Simulation summary

With HSEsol, we obtain for a sheet of ZnSnBr₆ an IP of 8.10 eV.
Calculations on the (11-20) surface of Mg2PCl in P3m1 (9.9 Å film) with HSE06@PBE yield an IP of 5.54 eV.
Calculations on the (110) surface of YSc2N3 in I4/mmm (6.9 Å film) with RPBE yield an IP of 2.69 eV.
Calculations on the (010) facet of In₃AsSb₂ in Imm2 (6.8 Å film) with DFT (PBEsol) yield an IP of 4.77 eV.
With DFT (r2SCAN), we obtain for the (001) facet of rock-salt PbSe (12.4 Å film) an IP of 4.63 eV.
With PBE+D3, we obtain for a sheet of MgSnIBr5 (remark: doubtful) an IP of 6.81 eV.
Calculations on the (112̄0) facet of GaAlO₃ in R3c (7.4 Å film) with PBEsol+D3 yield an IP of 7.05 eV.
With DFT (r2SCAN), we obtain for the (101̄0) facet of ScInF₆ in R3̄ (8.1 Å film) (remark: doubtful: the cells may differ in a second way, such as a distortion that only some of them made, so their differences needn't come from the stated change) an IP of 9.50 eV.